First-principles data

| compound | system | functional | remark | result |
|---|---|---|---|---|
| bare Cu(111) surface | reaction HfCp(NMe2)3 → C11H22HfN3* + H* (by C-H scission; HfCp(NMe2)3 = (cyclopentadienyl)tris(dimethylamido)hafnium) at a full inhibitor layer of 1,3-dimethylimidazol-2-ylidene (bound by IMe → C5H7N2* + ½ H2; 3.4 per nm²), less one molecule per cell,, cell footprint 1.48 nm² | r2SCAN+rVV10 | not checked against measurements; a product has no bond to the surface, and might desorb; the inhibitors move aside, over an unknown barrier | reaction energy (from the separated reactants to the adsorbed products) 0.24 eV |
| bond-breaking step that turns adsorbed SiCl3I into adsorbed SiCl2I plus chlorine adatom on Co/Si-terminated CoSi(100) | - | optB88-vdW//rev-vdW-DF2 | not checked against measurements | reaction energy (each species adsorbed separately) -1.37 eV |
| 2×2-reconstructed AlN(0001) surface with N adatoms and H coverage | reaction SiH4(g) + H* → SiH3* + H2(g) (exchange with a surface group; the molecule's H atom bonds to the surface group's H atom, and the rest of the molecule stays on the surface) at a surface N adatom, cell cross-section 1.00 nm² parallel to the surface | rev-vdW-DF2//r2SCAN+rVV10 | not checked against measurements; the product isn't quite the equation's | reaction energy (from the separated reactants to the adsorbed products, before desorption) 2.14 eV |
| Langmuir–Hinshelwood step cyclo[CH(O)CH2CH2CHCHCH](a) + O(a) → cyclo[CH(O)CH2CHCHCHCH](a) + OH(a) over Rh(111) | - | rev-vdW-DF2 | not checked against measurements | reaction energy (each species adsorbed separately) 0.12 eV |
| amorphous WO3 with 4.1 OH/nm² (model of the native oxide on W) | reaction O-H* + Ru(dmbd)(CO)3 → O-Ru(CO)3(dmbd·H)* (Ru(dmbd)(CO)3 = tricarbonyl(2,3-dimethylbutadiene)ruthenium), cell footprint 1.46 nm² | HSE06-D3(BJ)//r2SCAN+rVV10 | not checked against measurements; one patch of a glass that a learned potential made | reaction energy (from the separated reactants to the adsorbed products) -0.85 eV |
| the reaction CHCHCCHCH* + O* → CHCHCCHC* + OH* on Ni(111) | - | rev-vdW-DF2 | not checked against measurements | reaction energy (each species adsorbed separately) 0.32 eV |
| CCNC(ads) → C2(ads) + CN(ads) on mixed-terminated (Al/Co) CoAl(110) | - | r2SCAN+rVV10//rev-vdW-DF2 | not checked against measurements; the program warned about an electronic state; the slab's lower magnetic state isn't used | reaction energy (each species adsorbed separately) -0.61 eV |
| MoO(OH)F2* fragmentation step giving MoOF2* + OH* on an Mo(110) slab | - | RPBE//rev-vdW-DF2 | this method puts whole depositions too far uphill | reaction energy (each species adsorbed separately) -0.24 eV |
| dissociation step Mo(NH)F4(ad) → MoF4(ad) + NH(ad) on β-Mo2N(001) with mixed Mo/N termination | - | optB88-vdW//rev-vdW-DF2 | this method puts whole depositions too far uphill | reaction energy (each species adsorbed separately) -0.13 eV |
| Al(N(CH3)2)(Cp)* → Al(Cp)* + N(CH3)2* on Al/Ni-terminated NiAl(110) | - | r2SCAN+rVV10//rev-vdW-DF2 | this method puts whole depositions too far uphill | reaction energy (each species adsorbed separately) 0.34 eV |
| the reaction MoO(OH)* → MoO* + OH* on Si-terminated hexagonal MoSi2(10-11) | - | RPBE//rev-vdW-DF2 | this method puts whole depositions too far uphill | reaction energy (each species adsorbed separately) 0.26 eV |
| Cu2O(100) with a bridging OH density of 5.6 nm⁻², as a model of the native oxide on Cu | reaction [C5H7O2]* + HfCl4 → Cl* + [C5H7O2]HfCl3* at a full inhibitor layer of acetylacetone (enol) (bound by Hacac + OH* → C5H7O2* + H2O; 2.8 per nm²), cell footprint 1.43 nm² | HSE06-D3(BJ)//r2SCAN+rVV10 | not checked against measurements; a product has no bond to the surface, and might desorb; other bonds change too | reaction energy (from the separated reactants to the adsorbed products) -1.15 eV |